Computed values

WSc₂MgO₄N₂ (#1)
functional: r²SCAN
bulk modulus: 176 GPa

PdSr₂O₃ (#71)
functional: r2SCAN+rVV10
shear modulus: 66 GPa
Young's modulus: 165 GPa